Calculated properties

Neutral interstitial Te in Te-I (27-atom cell, μ<sub>i</sub> = μ<sub>i</sub>(pure element)) was studied in LDA (remark: doubtful: it includes the strain energy of another functional's geometry), where its formation energy equals 1.83 eV.
A neutral interstitial H atom in InGa<sub>2</sub>SbAs<sub>2</sub> (space group P3m1, No. 156) (24-atom cell, μ<sub>i</sub> = μ<sub>i</sub>(pure element)) was studied in PBEsol, where its formation energy equals 1.17 eV.
A neutral P vacancy defect in ZrCuSiP (space group P4/nmm, No. 129) (32-atom cell, μ<sub>i</sub> = μ<sub>i</sub>(pure element)) was studied in MACE-MPA-0 (machine-learned potential), where its formation energy equals 2.50 eV.
A neutral Mg vacancy defect (4-fold site) in Mg<sub>2</sub>AsI (space group R3m, No. 160) (28-atom cell, μ<sub>i</sub> = μ<sub>i</sub>(pure element)) was studied in LDA, where its formation energy equals 1.81 eV.
A neutral Ti vacancy defect (site 1 of 4) in Ti<sub>2</sub>NbCN<sub>2</sub> (space group Amm2, No. 38) (24-atom cell, μ<sub>i</sub> = μ<sub>i</sub>(pure element)) was studied in SevenNet-l3i5 (machine-learned potential), where its formation energy equals 4.12 eV.
A neutral Na-on-Lu antisite defect in LuNaSSe (space group I4<sub>1</sub>md, No. 109) (32-atom cell, μ<sub>i</sub> = μ<sub>i</sub>(pure element)) was studied in PBE+D3 (remark: doubtful: it includes the strain energy of another functional's geometry), where its formation energy equals 5.05 eV.
Within PBE, a neutral Li interstitial in Zn2GeO4 (space group I-42d) (28-atom cell, from the pure elements) (remark: doubtful: it includes the strain energy of another functional's geometry) is found to have a formation energy of 0.20 eV.
Within PBE, a neutral Zr vacancy defect (next to 3 C and 3 N) in Zr<sub>2</sub>CN (space group P-3m1, No. 164) (36-atom cell, μ<sub>i</sub> = μ<sub>i</sub>(pure element)) is found to have a formation energy of 5.92 eV.
A neutral Ta vacancy defect in TaSi<sub>2</sub> (space group P3<sub>1</sub>12, No. 151) (Ta-rich limit, 27-atom supercell) was studied in PBEsol, where its formation energy equals 3.59 eV.
A neutral interstitial H atom in A15 Ti<sub>3</sub>Sb (Ti-rich limit, 32-atom supercell) was studied in PBEsol, where its formation energy equals -0.74 eV.
Within PET-OMAD-S (machine-learned potential), a neutral interstitial C atom in MoN (space group P6<sub>3</sub>/mmc, No. 194) (N-rich limit, 32-atom supercell) is found to have a formation energy of 4.21 eV.
Neutral interstitial C in ordered Ge<sub>0.5</sub>Si<sub>0.5</sub>C (space group R3m, No. 160) (28-atom cell, μ<sub>i</sub> = μ<sub>i</sub>(pure element)) was studied in PBEsol, where its formation energy equals 5.80 eV.
A neutral Te vacancy defect (site 2 of 6) in Bi<sub>5</sub>SbTe<sub>6</sub> (space group P3m1, No. 156) (36-atom cell, μ<sub>i</sub> = μ<sub>i</sub>(pure element)) was studied in PBE+D3(BJ), where its formation energy equals 1.62 eV.
A neutral S vacancy defect (next to 3 Nb) in NbWS<sub>4</sub> (space group P-6m2, No. 187) (24-atom cell, μ<sub>i</sub> = μ<sub>i</sub>(pure element)) was studied in optB88-vdW (remark: doubtful: it includes the strain energy of another functional's geometry), where its formation energy equals 2.84 eV.
Neutral interstitial O in ordered Hf<sub>0.25</sub>Zr<sub>0.75</sub>O<sub>2</sub> (space group I-42m, No. 121) (24-atom cell, μ<sub>i</sub> = μ<sub>i</sub>(pure element)) was studied in PBEsol, where its formation energy equals 1.94 eV.
Within PBE, a neutral Al interstitial in ScInAl2O6 (space group P-3m1) (30-atom cell, from the pure elements) (remark: doubtful: it includes the strain energy of another functional's geometry) is found to have a formation energy of 6.73 eV.
Within PBEsol, neutral interstitial B in α-B (48-atom cell, μ<sub>i</sub> = μ<sub>i</sub>(pure element)) is found to have a formation energy of 4.36 eV.
A neutral Ga-on-In antisite defect in Ga<sub>2</sub>InP<sub>2</sub>As (space group Cm, No. 8) (30-atom cell, μ<sub>i</sub> = μ<sub>i</sub>(pure element)) was studied in PBEsol, where its formation energy equals -0.33 eV.
Within r2SCAN, neutral interstitial Se in GeBiSbSe<sub>4</sub> (space group R3m, No. 160) (28-atom cell, μ<sub>i</sub> = μ<sub>i</sub>(pure element)) (remark: doubtful: it includes the strain energy of another functional's geometry) is found to have a formation energy of 1.50 eV.
A neutral interstitial H atom in ScTaCo<sub>2</sub> (space group P4/mmm, No. 123) (32-atom cell, μ<sub>i</sub> = μ<sub>i</sub>(pure element)) was studied in PBE, where its formation energy equals -0.49 eV.
Within PBEsol, a neutral Zn vacancy in L12 NbZn3 (space group Pm-3m) (32-atom cell, Zn-rich) is found to have a formation energy of 2.47 eV.
Within PBEsol, a neutral B vacancy defect in CaZrPt<sub>6</sub>B (space group P4mm, No. 99) (36-atom cell, μ<sub>i</sub> = μ<sub>i</sub>(pure element)) is found to have a formation energy of 1.24 eV.
A neutral Zn-on-Mg antisite defect in Mg<sub>2</sub>HgZnO<sub>4</sub> (space group P4/mmm, No. 123) (32-atom cell, μ<sub>i</sub> = μ<sub>i</sub>(pure element)) was studied in r2SCAN, where its formation energy equals 2.82 eV.
A neutral In vacancy in MgInAlO4 (space group Imma) (28-atom cell, from the pure elements) was studied in r2SCAN, where its formation energy equals 8.57 eV.
Within PBEsol, a neutral Hf vacancy defect in a sheet of Hf<sub>2</sub>ZrS<sub>4</sub>Te<sub>2</sub> (36-atom cell, μ<sub>i</sub> = μ<sub>i</sub>(pure element)) is found to have a formation energy of 5.85 eV.
Within PBEsol, a neutral Zn vacancy in VZn3 (space group Pm-3m) (32-atom cell, V-rich) is found to have a formation energy of 2.05 eV.
Within PBE, a neutral Co vacancy defect in Fe<sub>3</sub>Co<sub>2</sub>Ni (space group Cmmm, No. 65) (24-atom cell, μ<sub>i</sub> = μ<sub>i</sub>(pure element)) is found to have a formation energy of 1.44 eV.
Within PET-MAD-S 1.6 (machine-learned potential), a neutral Se vacancy defect (next to 1 Hf and 2 Sn) in HfSn<sub>2</sub>Se<sub>6</sub> (space group C2/m, No. 12) (27-atom cell, μ<sub>i</sub> = μ<sub>i</sub>(pure element)) (remark: doubtful: it includes the strain energy of another functional's geometry) is found to have a formation energy of 1.72 eV.
Within PBEsol, a neutral P-on-Mo antisite defect in MoNiP<sub>2</sub> (space group P-3m1, No. 164) (36-atom supercell, +0.8% in-plane biaxial strain, (0001)-oriented in the ordered crystal's frame, pure-element reservoirs) is found to have a formation energy of 2.83 eV.
Within r2SCAN+rVV10, a neutral Co vacancy in ZrCoBi (space group F-43m) (48-atom cell, from the pure elements) (remark: doubtful: it includes the strain energy of another functional's geometry) is found to have a formation energy of 1.46 eV.
A neutral O vacancy defect (4-fold site) in Ir<sub>2</sub>Pb<sub>2</sub>O<sub>7</sub> (space group Fd-3m, No. 227) (44-atom cell, μ<sub>i</sub> = μ<sub>i</sub>(pure element)) was studied in LDA (remark: doubtful: it includes the strain energy of another functional's geometry), where its formation energy equals 1.00 eV.
Within LDA, a neutral Te vacancy defect in WMoS<sub>3</sub>Te (space group P3m1, No. 156) (24-atom cell, μ<sub>i</sub> = μ<sub>i</sub>(pure element)) (remark: doubtful: it includes the strain energy of another functional's geometry) is found to have a formation energy of 1.78 eV.